## elementary step Ir(CH2CHCH2)3* → Ir(CH2CHCH2)2(CH2CHCH)* + H* on CH2CHCH2-covered Ir(111) with 3.1 preadsorbed CH2CHCH2 per nm², slab area 1.61 × 10⁻¹⁴ cm² per cell
optB88-vdW//rev-vdW-DF2 results
remark: the same calculation in rev-vdW-DF2 missed its lab check on clean surfaces' barriers; the barrier may be far too high, as the path may not begin at the reactant's lowest pose; any barrier to entering the layer is left out
Ea,app (from the gas-phase reactant): -0.27 eV

## step N2O* → N2* + O* on p-cymene-precovered Ru(0001) (0.6 p-cymene/nm²), 1.59 nm² cell, cymene: p-cymene
optB88-vdW//rev-vdW-DF2 results
remark: the same calculation in rev-vdW-DF2 missed its lab check on clean surfaces' barriers; any barrier to entering the layer is left out
Ea,app (from the gas-phase reactant): -1.22 eV

## elementary step MoO2I2* → MoO2I* + I* on O-covered Mo(321) with 10.8 preadsorbed O atoms per nm², slab area 1.11 × 10⁻¹⁴ cm² per cell
optB88-vdW//rev-vdW-DF2 results
remark: the same calculation in rev-vdW-DF2 missed its lab check on clean surfaces' barriers; the layer rearranges into a higher form than its reference, and a lower one may exist
Ea,app (from the gas-phase reactant): -3.11 eV
TS energy shift, covered minus clean surface, gas-referenced: 3.59 eV

## step 1,3-cyclohexadiene* → cyclo[CH2CHCHCHCHCH]* + H* on Rh(111) bearing a precoverage of 3.0 PF3 per nm², 1.01 nm² cell, chd: 1,3-cyclohexadiene
RPBE//rev-vdW-DF2 results
remark: any barrier to entering the layer is left out; the saddle is mainly another motion than the bond's breaking
Ea,app (from the gas-phase reactant): 0.34 eV